Simulation summary

TASK run on orthorhombic CaCu2GeS4 in I222 finished: conduction-band effective mass = 0.80 m₀
MGGAC run on tetragonal MnAlSi in I4/mmm, using the MnGaSi cell parameters finished: density of states N(E) averaged over approximately E_F ± 0.2 eV = 0.411 states/eV per atom
r2SCAN meta-GGA run on monoclinic ScCuSnS3 in P2_1/m finished: conduction-band effective mass = 0.63 m₀
GGA-PBEsol run on rhombohedral Ba2PI in R-3m finished: conduction-band effective mass = 0.43 m₀
GGA-PBEsol run on tetragonal Ba3Ti2S7 in I4/mmm finished: frequency of the lowest Γ-point optical mode (negative values denote imaginary frequencies) = 16.97 1/cm
r2SCAN meta-GGA run on Nb3Rh in Pm-3n, -0.75% biaxial strain in the (001) plane finished: crystal density = 9.388 g/cm^3, mean nearest-neighbour (NN) spacing = 2.637 Å, shortest Nb nearest-neighbour distance = 2.553 Å, d_max from Nb to its first coordination shell = 3.155 Å, lattice strain Δd/d_0 of the (001) planes = 0.462 %
HSE06 hybrid DFT run on tetragonal AgBS2 in I-42d finished: calculated electronic band gap = 3.04 eV
HSE06+D3 run on rhombohedral InFBrI in R3m finished: calculated minimum direct band gap = 1.697 eV
PET-OMat-S+D3(BJ) (machine-learned potential) run on Al5BN6 in P31m, +3% uniaxial strain along [0001], other dimensions held finished: total energy per atom referenced to zero strain = 10.79 meV/atom, longitudinal stress in uniaxial tension (+) or compression (−) = 12.00 GPa
GGA-PBEsol run on monoclinic NaLi2Nb3O6 in Cm finished: polycrystalline longitudinal sound velocity = 6.918 km s⁻¹, transverse sound velocity v_t of the polycrystalline aggregate = 3.893 km s⁻¹, Debye temperature Θ_D from the average sound velocity = 597.2 K
vdW-DF2 run on tetragonal ordered Mg0.5Zn0.5Hf in P4mm finished: enthalpy of formation = -0.09 eV/atom
optPBE-vdW run on trigonal SrMgAu2Ga2 in P-3m1 finished: volume = 22.1 Å3/atom
HSE06 hybrid DFT run on Cs2RuClBr5 in I4mm (remark: doubtful) finished: calculated electronic band gap = 1.61 eV
HSE06+BSE run on tetragonal Ga2AlN3 in I-4m2, -2.25% (110) biaxial strain, out-of-plane dimension fixed finished: refractive index at λ = 589 nm from the Bethe–Salpeter equation = 2.311
r2SCAN meta-GGA run on ZnGeAsSb in Cc (remark: without LO-TO splitting) finished: highest optical phonon frequency at Γ = 256 1/cm
PET-OMat-S (machine-learned potential) run on orthorhombic TiW2NbSi4 in Pmm2 finished: enthalpy of formation = -0.22 eV/atom